SnCoMn₂ (F-43m, No. 216), chromium substitutional on manganese (next to 4 Mn and 4 Sn), 1 out of 16 by r2SCAN meta-GGA (remark: doubtful: the run may have ended in a false, metastable or unconverged electronic or spin state) => a 6.199 Å, ⟨d⟩ from the doped site to its 8 NNs 2.684 Å, relative change in volume per atom -0.232 %
Au3Bi5Sb (P31m), neutral B interstitial, 27-atom cell, from the pure elements by GGA-PBEsol => energy of formation 1.91 eV
Ga₂PtCa (001) (Cmcm, No. 63), 13.8 Å slab by r2SCAN+SOC (remark: doubtful) => DOS within ~0.2 eV of EF 0.446 states/eV per atom
InRbPo (Cmcm, No. 63) by PET-MAD-S 1.6 (machine-learned potential) => bulk modulus B0 18 GPa
Au₃Cu₂Pd₃ (Amm2, No. 38) by EAM (force field) => bulk modulus B0 163 GPa
Y₈As₃PS₃ (R-3m, No. 166), neutral hydrogen at an interstitial site, 30-atom host supercell, chemical potentials taken from the elemental phases by r2SCAN+SOC (remark: doubtful: it includes the strain energy of another functional's geometry) => energy of formation -0.61 eV
ordered BeSe₀.₅Te₀.₅ (I-42d, No. 122) by DD-PBE0 => theoretical maximum gap around the Fermi energy 3.092 eV, theoretical HOMO-LUMO energy gap ΔEHL 3.092 eV
Rh₂MgSi (Fm-3m, No. 225), neutral magnesium vacancy, 32-atom host supercell, chemical potentials taken from the elemental phases by r2SCAN meta-GGA => energy of formation 0.71 eV
Ti₂MgC (11-20) (R3m, No. 160), 6.1 Å slab by PET-OMAD-S (machine-learned potential) => surface formation energy 2.15 J/m²
ZnInAsTe (R3m), (11-20) surface, 8.6 Å film by DFT-LDA => ionisation energy 5.21 eV
SnFeLaSrO₆ (Pc, No. 7), antimony substitutional on tin, 1 out of 4 by HSE06 hybrid DFT (remark: not the ground state) => theoretical HOMO-LUMO energy gap ΔEHL 1.431 eV, net spin magnetic moment per cell 19 μB, maximum local spin moment 4.175 μB
Ni₄SrP₂ (001) (P4₂/mnm, No. 136), 3.5 Å slab by HSE06 hybrid DFT (remark: doubtful) => DOS within ~0.2 eV of EF 0.539 states/eV per atom
Ni₄RuSi₁₀ (C2/m, No. 12), palladium substitutional on nickel (site 2 of 2), 1 out of 12 by HSE03 => DOS within ~0.4 eV of EF 0.208 states/eV per atom
Ba3Hf2VO9 (P-3m1), neutral V interstitial, 30-atom cell by DFT-LDA => DOS spin polarization near EF 72.56 %, net spin magnetic moment per cell 6.32 μB, maximum local spin moment 2.469 μB
Na4PtO4 (I4/m) by r2SCAN+rVV10 (remark: doubtful: a missing or small moment may come from starting with too little spin, or none) => DOS within ~0.4 eV of EF 0.729 states/eV per atom
Ga₂CaSiN₄ (100) (I-42m, No. 121), 12.3 Å slab by r2SCAN+rVV10 => surface formation energy 2.55 J/m²